DFT results

We ran r²SCAN on TaVNb2O10 in P1, triclinic (-4.5% biaxial strain in the (010) plane) and found that its theoretical band gap is 1.87 eV.

When AuAgSn2 in Pmma, orthorhombic is calculated with PET-OMat-S (machine-learned potential) (remark: without LO-TO splitting), the highest optical phonon frequency at Γ is 180 cm-1.